Calculations on a neutral W-on-Rh antisite in WIr₂Rh intermetallic in Amm2 (supercell size: 32 atoms, reference: pure elements) with r2SCAN+D3(BJ)-ATM yield an E_f of 0.34 eV.